First-principles data

[r2SCAN] Ga3Al5N7As (Cm), Sn(Ga) center (site 1 of 3), 1 in 6: substitutional energy = 2.60 eV
[r2SCAN+SOC] infinite-layer CaCuO2, Te(Cu) center, 1 in 8: substitutional energy = 1.19 eV
[PBEsol] Ti3AgS6 (P-31c), Br(S) center, 1 in 24: substitutional energy = 0.01 eV
[r2SCAN] Sr2IrCoSi2 (P-4m2), Fe substituting for Ir, 1 in 4: substitutional energy = 1.86 eV